clean GaAs(110), reaction Zn(C2H5)2(g) → ZnC2H5* + C2H5* (dissociative adsorption; ZnC2H5 goes to the As atom and C2H5 to the Ga atom) at two top atoms that face each other across a trough (bare Ga and bare As), 1.35 nm² cell by r²SCAN+rVV10 (remark: this method missed its lab check on barriers) -> E_a from the adsorbed state 0.06 eV, saddle-point energy relative to the separated reactants -0.94 eV, E_a,rev 0.22 eV, max(E_j − E_i) over all states i and later states j of the reaction path 0.06 eV
Mg adatom on bare GaN(101̄0), before reaction with the surface by HSE06+D3(BJ)//r²SCAN+rVV10 (remark: the same calculation in r2SCAN+rVV10 missed its lab check; the intact adatom is only metastable) -> atomic binding energy to the surface, referenced to the atom in vacuum (positive if bound) 1.76 eV
the fourth transition state in the aqueous cleavage of the Si-N bond of Si(NH2)F2-N(SiH3)2 (a cluster model of silicon nitride) by HO2⁻ (keeping its O-O bond), 3 further explicit waters, etchant at 1 mol/L, associative path; at this point: 2 H transfers by B3LYP-D4/C-PCM -> d(Si–N) for the bond to the leaving group 1.812 Å, imaginary frequency (absolute value) 827 cm-1
alpha-Al2O3 [R-3c], Ge on Al's site, net spin 1 μB at charge 0 and 0 μB at charge -1 by r2SCAN (remark: one charge is never the lowest (negative U); such values missed their lab check) -> Franck–Condon energy E_FC in final charge state 0, from the ground-state geometry of initial charge state -1 1.59 eV, Huang-Rhys parameter for charge state 0, from the relaxed geometry of charge state -1 28, 1D effective phonon energy ħΩ, charge 0, 0/-1 CCD 50 meV, Franck–Condon energy E_FC in final charge state -1, from the ground-state geometry of initial charge state 0 1.71 eV, Huang-Rhys parameter for charge state -1, from the relaxed geometry of charge state 0 30, 1D effective phonon energy ħΩ, charge -1, 0/-1 CCD 50 meV
clean p(2×2)-reconstructed Si(100) surface with asymmetric (buckled) dimers after uptake of 3.4 I atoms/nm², 1.18 nm² slab cell by HSE06//r²SCAN+rVV10 (remark: r2SCAN+rVV10 missed its lab check on level shifts) -> VBM of the upper half of the slab vs. vacuum -5.70 eV, vacuum-referenced CBM projected on the upper half of the slab -4.61 eV
clean Pt(111) surface, C atom (in C2H6Ga; bonded to 3 H and Ga; one of 2 alike) of the adsorbed product of the step GaMe3 → GaMe2* + Me*, θ = 0.94 nm⁻² by r²SCAN+rVV10 (remark: the program warned about the relaxation's electronic state; the product may have lower forms) -> carbon–hydrogen bond length 1.09 Å, carbon–gallium bond length 1.98 Å, height h above the top non-H atom of the adsorbate-free slab 3.2 Å
organosilicate glass (SiCOH) with one methyl group to each Si (modelled as Si22C22O33H66), reaction Si-O + CH3OH → Si-OCH3 + H-O of one molecule with one Si-O bond, at one 1.64 Å bond picked for a low transition state, with the attacked Si bonded to 3 O and 1 C, and the leaving O to 2 Si at an angle of 127° to the bond by r²SCAN+rVV10 (remark: barely checked against measurements; the glass is a bond-switching model; probably about 0.2 eV too low, to judge by coupled cluster on molecules) -> reaction barrier measured from the free molecule and the empty glass 0.98 eV, activation barrier ΔE‡ referenced to the molecule's most stable precursor state at the bond 1.56 eV
ZnO, P_O defect, total magnetic moment 0 μB for q = +7 and 1 μB for q = +6 by DD-r²SCAN (remark: it has rearranged away from the named sites; the same atoms are lower as another defect; an unsure charge correction) -> configuration coordinate displacement ΔQ for the +7/+6 transition 9.99 amu^½ Å, maximum ionic displacement between the +7 and +6 charge states 0.80 Å